* rock-salt sodium fluoride: DFT-r2SCAN incompressibility 54 GPa [experiment: bulk modulus 48.53 GPa (NaCl structure, 298 K, from single-crystal elastic constants)]
* Hg2 Pt1 (P-62m, No. 189): DFT (LDA) calculated electronic band gap 0.00 eV